Computed values

According to r2SCAN+rVV10, the reaction [C7H17NO2Si]H* + Hf(NMe2)4 → [C7H17NO2Si]Hf(NMe2)3* + HNMe2 (Hf(NMe2)4 = tetrakis(dimethylamido)hafnium) at a full inhibitor layer of (3-aminopropyl)triethoxysilane (bound by APTES + H* → SiC7H18NO2* + C2H6O; 1.7 per nm²) on amorphous HfO2 with 6.7 OH per nm² (1.19 nm² cell) (remark: one patch of a glass that a learned potential made) has a Bader charge on the reacting H atom in the transition state of 0.47 e and a Bader charge on the reacting Hf atom in the transition state of 2.47 e.

At the transition-state theory on rev-vdW-DF2//r2SCAN+rVV10 level, bis(acetylacetonato)dioxomolybdenum adsorbed on a full inhibitor layer of aniline (bound by aniline → C6H6N* + ½ H2; 4.5 per nm²), less one molecule per cell, on bare TiN(100) (1.78 nm² cell, gas at 10 Pa) (remark: not checked against measurements; it binds more strongly between the inhibitors; its electronic state is in doubt; rates may be too high at low temperature; with estimated vibrations) shows a log10 θeq of the intact molecule at 250 °C, neglecting reactions of -8.2.

According to transition-state theory on r2SCAN+rVV10, the reaction O-H* + Mo(MeCp)(CO)2(NO) → O-Mo(CO)2(NO)* + MeCpH (Mo(MeCp)(CO)2(NO) = dicarbonyl(methylcyclopentadienyl)(nitrosyl)molybdenum) at a full inhibitor layer of (dimethylamino)trimethylsilane (bound by SiMe3(NMe2) + H* → SiC3H9* + C2H7N; 2.8 per nm²) on OH-terminated amorphous SiO2 (4.1 OH nm⁻²) (A = 1.45 nm², P = 10 Pa) (remark: not checked against measurements; a higher saddle may lie on the way; a structure isn't fully relaxed; from a constrained structure, not a true saddle; one patch of a glass that a learned potential made; the slab has a lower form; with estimated vibrations) has a log10 of the net rate per site in s⁻¹ at 150 °C, ignoring competing reactions of -37.7, a log10 of the net rate per site in s⁻¹ at 250 °C, ignoring competing reactions of -30.7 and a log10 of the net rate per site in s⁻¹ at 350 °C, ignoring competing reactions of -26.0.